Calculated properties

optB88-vdW//rev-vdW-DF2 run on elementary step *RhCl3 + *H → *RhCl2 + *HCl on the Si-terminated RhSi(011) surface (MnP structure, b < a < c) (remark: the same calculation in rev-vdW-DF2 missed its lab check; the saddle is only one stage's, and another may be higher; DFT didn't follow the whole path) finished: reaction barrier referenced to the separately adsorbed reactants = 0.93 eV
optB88-vdW//rev-vdW-DF2 run on CH3OH + I → CH3O + HI reaction with all species adsorbed on Mo(110) (remark: the same calculation in rev-vdW-DF2 missed its lab check) finished: reaction barrier referenced to the separately adsorbed reactants = 1.24 eV
rev-vdW-DF2 run on reaction Ru(EtCp)(dmpd)* + O* → Ru(CH3C(CH2)CHC(CH2)CH2)(EtCp)* + OH* on Ru(10-15), dmpd: 2,4-dimethylpentadienyl (remark: this method missed its lab check; the barrier may be too low, as DFT didn't follow the whole path; the barrier may be far too high, as the path may not begin at the reactant's lowest pose) finished: reaction barrier referenced to the separately adsorbed reactants = 2.05 eV
optB88-vdW//rev-vdW-DF2 run on the reaction cyclo[CCCH2CHCHCCH2CH]* + O* → cyclo[CCCH2CHCHCCHCH]* + OH* on Rh(111) (remark: the same calculation in rev-vdW-DF2 missed its lab check) finished: reaction barrier referenced to the separately adsorbed reactants = 1.22 eV
rev-vdW-DF2 run on reaction Hf(Cp)* + H* → Hf* + CpH* on Si-terminated HfSi(210) (axes b < c < a) (remark: this method missed its lab check; only an estimate, as no saddle converged) finished: reaction barrier referenced to the separately adsorbed reactants = 2.84 eV
rev-vdW-DF2 run on the reaction TaF5* + SiH3* → TaF4* + SiH3F* on Si-terminated TaSi2(10-12) (remark: this method missed its lab check; the saddle is only one stage's, and another may be higher; DFT didn't follow the whole path) finished: reaction barrier referenced to the separately adsorbed reactants = 0.64 eV
RPBE//rev-vdW-DF2 run on Co(tmeda)Cl2 + AlI2 → Co(tmeda)Cl + AlClI2 with each species adsorbed on Al/Co-terminated CoAl(110), tmeda: tetramethylethylenediamine (remark: may include the slab's own magnetism; a bond is so stretched that an adsorbate may be little more than its pieces; the barrier may be far too high, as the path may not begin at the reactant's lowest pose; further bonds break past the saddle) finished: reaction barrier referenced to the separately adsorbed reactants = 1.22 eV
rev-vdW-DF2 run on the reaction IrCl3* + Si* → IrCl2* + SiCl* on Ir(111) (remark: this method missed its lab check; the barrier may be too low, as DFT didn't follow the whole path; a lower minimum lies just before the saddle) finished: reaction barrier referenced to the separately adsorbed reactants = 0.04 eV
optB88-vdW//rev-vdW-DF2 run on the reaction NH* + O* → OH* + N* on Si-terminated hexagonal MoSi2(10-11) (remark: the same calculation in rev-vdW-DF2 missed its lab check) finished: reaction barrier referenced to the separately adsorbed reactants = 0.94 eV
r2SCAN+rVV10//rev-vdW-DF2 run on reaction Co(acac)* + H* → Co* + Hacac* on Co(0001), Hacac: acetylacetone (enol), acac: acetylacetonate (remark: the same calculation in rev-vdW-DF2 missed its lab check; only an estimate, as no saddle converged) finished: reaction barrier referenced to the separately adsorbed reactants = 1.40 eV
optB88-vdW//rev-vdW-DF2 run on surface step Al(CH3)2Cl* + IrF6* → Al(CH3)2ClF* + IrF5* on the Al/Ir-terminated (110) face of IrAl (remark: the same calculation in rev-vdW-DF2 missed its lab check; the surface itself rearranges; further bonds break past the saddle) finished: reaction barrier referenced to the separately adsorbed reactants = 0.45 eV
r2SCAN+rVV10//rev-vdW-DF2 run on surface step AlH(CH3)2* + CuI* → AlH(CH3)2I* + Cu* on the aluminum-terminated (001) face of θ-CuAl2 (remark: the same calculation in rev-vdW-DF2 missed its lab check; the surface itself rearranges) finished: reaction barrier referenced to the separately adsorbed reactants = 0.60 eV